First-principles data

| crystal | space group | theory | remark | calculated band gap [eV] | experimental value |
|---|---|---|---|---|---|
| hexagonal ordered LiTa0.5Nb0.5Se2 | P-6m2, hexagonal | HSE06 | - | 0.98 | - |
| tetragonal PuOCl4 | I4/m, tetragonal | HSE06 | - | 1.72 | - |
| Mg2CoH5 | P4/nmm | HSE06 | - | 1.32 | band gap = 2.0 eV (empty Mg p-states to valence band edge, X-ray absorption and emission) |
| NbTeSe4 | C2/c | HSE06 | - | 0.00 | - |
| orthorhombic K2HBO2 | Cmc21, orthorhombic | r2SCAN | - | 5.22 | - |
| orthorhombic AuLaGe2 | Cmcm, orthorhombic | r2SCAN | - | 0.00 | - |
| tetragonal GaVFe2 | P4/mmm, tetragonal | r2SCAN | - | 0.00 | - |
| CdI2-type CoO2 | - | HSE06 | - | 2.11 | - |
| hexagonal DyHCl2 | P63/mmc, hexagonal | HSE06 | 4f levels left out | 5.39 | - |
| trigonal SnInSmBr6 | P312, trigonal | HSE06 | 4f levels left out | 3.42 | - |
| USeCl | P-1 | HSE06 | - | 1.65 | - |
| La3ZnAlS7 | P63 | r2SCAN | - | 2.73 | - |